Q: What does r2SCAN with spin-orbit coupling give for mercury beryllium selenide (HgBeSe2) (I-42d)?
A: The overall single-axis fraction of the VBM spin texture (r2SCAN) is 50 %, the conduction-band-edge spin splitting calculated with r²SCAN is 0.000 meV, the linear spin-splitting coefficient at the conduction band minimum (r2SCAN) is 0.03 eV Å, the Rashba contribution to the spin texture at the conduction band edge (r2SCAN) is 0.00 % and the r2SCAN VBM valley splitting is 0.000 meV.

Task: estimate the r2SCAN with spin-orbit coupling result for CdZn2TeSe2 (Cc).
Answer: overall single-axis fraction of the VBM spin texture (r2SCAN) 81 %, conduction-band-edge spin splitting calculated with r²SCAN 0.000 meV, linear spin-splitting coefficient at the conduction band minimum (r2SCAN) 0.04 eV Å, Rashba contribution to the spin texture at the conduction band edge (r2SCAN) 0.00 % and r2SCAN VBM valley splitting 0.000 meV